1. Ag$_{3}$Pt [Pm$\bar{3}$m]: PET-MAD-S 1.6 (machine-learned potential) formation energy per atom -0.02 eV per atom
2. ScBiFe2O6 [R3]: r²SCAN formation energy per atom -2.02 eV per atom
3. BiSbSe$_{3}$ [Pmn2$_{1}$], nanosheet, 1L nanosheet: LDA (remark: doubtful: it includes the strain energy of another functional's geometry) formation energy per atom -0.18 eV per atom
4. ordered Cd$_{0.6}$Zn$_{0.4}$S$_{0.6}$Te$_{0.4}$ [I$\bar{4}$m2]: LDA (remark: doubtful: it includes the strain energy of another functional's geometry) formation energy per atom -0.55 eV per atom
5. C$_{3}$HfN$_{2}$Y$_{4}$ [Cm]: TPSS (remark: doubtful: it includes the strain energy of another functional's geometry) formation energy per atom -0.96 eV per atom
6. AlCo$_{2}$Zr$_{2}$ [Immm]: PBEsol formation energy per atom -0.49 eV per atom
7. AgIn$_{4}$ [I4/m]: HSE06 (remark: doubtful: it includes the strain energy of another functional's geometry) formation energy per atom 0.04 eV per atom
8. Br$_{6}$Ga$_{2}$Ra [R3], nanosheet, 1L nanosheet: r²SCAN+D3(BJ) formation energy per atom -1.52 eV per atom